First-principles data

Compound	Symmetry	Case	Method	Remark	Mean carrier speed at the Fermi energy [10⁵ m/s]
Sc2NiAl	P4/mmm	lattice fixed to that of Sc2NiIn	PBEsol	doubtful	4.097